Calculated properties

Task: estimate the r²SCAN result for Sc5InSi2 [I4/mcm] (remark: metallic, and in good metals electrons carry most of the heat).
Answer: bulk over shear modulus 1.47, longitudinal sound speed 6.21 km/s, transverse sound speed 3.71 km/s, mean sound speed 4.11 km/s, Debye temperature 443 K and minimum lattice thermal conductivity 0.99 W/(m K)

Q: What does r2SCAN+rVV10 give for Rb2LiNbCl6 [C2/m]?
A: The mean Bader basin volume (Rb) is 27.6 Å³, the mean Bader basin volume (Li) is 3.5 Å³, the mean Bader basin volume (Nb) is 13.7 Å³ and the mean Bader basin volume (Cl) is 30.3 Å³.

Q: What does r2SCAN+rVV10 give for rhombohedral Y8NiTe4Se3 [R-3m, No. 166]?
A: The colour CIELAB (L*) is 55, the colour CIELAB (a*) is 11, the colour CIELAB (b*) is -3 and the colour CIELAB (C*) is 12.

Task: estimate the r2SCAN+rVV10 shifted to the HSE06 gap result for triclinic C14H13N3O4S [P-1, No. 2].
Answer: refractive index at 589 nm (at 43° from c) 1.76, refractive index at 589 nm (at 21° from b) 1.99 and refractive index at 589 nm (at 48° from c) 2.13

Task: estimate the r2SCAN+rVV10 result for LiI [Fm-3m].
Answer: computed least direct gap with spin-orbit coupling 4.85 eV
Experimentally, LiI (Fm-3m) has a band gap of 6.1 eV (rock salt, mostly low-temperature values).

Task: estimate the r²SCAN result for ZrMn6Al6 [Imm2].
Answer: formation energy -0.30 eV per atom

Task: estimate the r²SCAN result for tetragonal BeAl2SiN4 [I-42m, No. 121].
Answer: distance to the next valence band 0.00 eV

Task: estimate the r²SCAN result for orthorhombic NiPd14Zn [Amm2, No. 38].
Answer: states at the Fermi level per eV per atom of its element (Ni 3d) 0.69, states at the Fermi level per eV per atom of its element (Pd 4d) 1.03 and states at the Fermi level per eV per atom of its element (Zn 3d) 0.007